With r2SCAN, we obtain for an O atom (bonded to 1 In, 1 Ga and 1 Zn; 3.31 Å from the defect) at interstitial H (charge -1; as a hydroxyl; nearest metals Ga at 2.4 Å, In at 2.5 Å, Zn at 2.6 Å, In at 2.7 Å and Zn at 2.7 Å) in non-crystalline InGaZnO<sub>4</sub> formed by cooling at 270 kelvin per picosecond (remark: such values missed their lab check; a learned potential made the glass; it may ionize in a larger cell; metals trap two of the electrons, and in HSE06 such forms are almost never as stable as charge +1; includes a lasting rearrangement of the glass) an oxygen-17 quadrupolar coupling C_Q of 5.23 MHz and a quadrupolar asymmetry parameter η<sub>Q</sub> of 0.15.
Calculations on an O atom (bonded to 1 In, 1 Ga and 2 Zn at 1.87 to 2.27 Å) in amorphous indium gallium zinc oxide with an atomic ratio of In:Ga:Zn = 2:2:1 (defect-free, quenched sample 6) with HSE06 on r2SCAN geometries (remark: such values missed their lab check; a learned potential made the glass) yield an oxygen-17 quadrupolar coupling C_Q of -3.77 MHz.
With r2SCAN, we obtain for an O atom (neighbours Ga at 1.88 Å (which has 5 O), In at 2.03 Å (5 O), In at 2.15 Å (6 O); 2.77 Å from the defect) at interstitial H (charge -1; as H on metal; nearest metals Zn at 1.8 Å, In at 1.8 Å, In at 2.8 Å, Ga at 2.9 Å and In at 3.0 Å) in amorphous indium gallium zinc oxide with an atomic ratio of In:Ga:Zn = 4:1:1 (remark: such values missed their lab check; a learned potential made the glass; usually not the lowest form at this charge) an oxygen-17 quadrupolar coupling C_Q of 5.53 MHz and a quadrupolar asymmetry parameter η<sub>Q</sub> of 0.37.
With HSE06 on r2SCAN geometries, we obtain for an O atom (bonded to 1 In and 3 Zn at 1.93 to 2.26 Å) in amorphous In-Zn mixed oxide with a molar In-to-Zn ratio of 1:3 (defect-free, quenched sample 3) (remark: such values missed their lab check; a learned potential made the glass) an oxygen-17 quadrupolar coupling C_Q of -2.37 MHz.
With r2SCAN, we obtain for an O atom (bonded to 2 In and 1 Ga; 2.87 Å from the defect) at an O vacancy holding one H (charge +1; as H on metal; the missing O was bonded to 2 In and 2 Zn; nearest metals Zn at 2.0 Å, In at 2.1 Å, In at 2.4 Å, Zn at 2.6 Å and Zn at 3.1 Å) in amorphous In-Ga-Zn oxide (In:Ga:Zn = 3:1:1) (remark: such values missed their lab check; a learned potential made the glass) an oxygen-17 quadrupolar coupling C_Q of 1.94 MHz and a quadrupolar asymmetry parameter η<sub>Q</sub> of 0.48.
Calculations on an O atom (bonded to 2 In and 2 Zn at 1.98 to 2.18 Å) in amorphous In-Zn oxide (In:Zn = 1:1) (defect-free, quenched sample 3) with r2SCAN (remark: such values missed their lab check; a learned potential made the glass) yield an oxygen-17 quadrupolar coupling C_Q of 3.57 MHz and a quadrupolar asymmetry parameter η<sub>Q</sub> of 0.88.
With HSE06 on r2SCAN geometries, we obtain for an O atom (bonded to 1 Ga and 2 Zn; 2.84 Å from the defect) at interstitial H (charge -1; as H on metal; nearest metals Zn at 1.6 Å, Zn at 1.7 Å, Zn at 2.9 Å, Ga at 3.0 Å and Zn at 3.2 Å) in amorphous Ga-Zn mixed oxide with a molar Ga-to-Zn ratio of 1:2 (remark: such values missed their lab check; a learned potential made the glass; usually not the lowest form at this charge) an oxygen-17 quadrupolar coupling C_Q of 4.64 MHz.
Calculations on an O atom (bonded to 2 In and 2 Zn at 2.01 to 2.28 Å) in amorphous indium gallium zinc oxide with an atomic ratio of In:Ga:Zn = 3:1:2 (defect-free, quenched sample 7) with r2SCAN with semicore states (remark: such values missed their lab check; a learned potential made the glass) yield an oxygen-17 quadrupolar coupling C_Q of -1.51 MHz.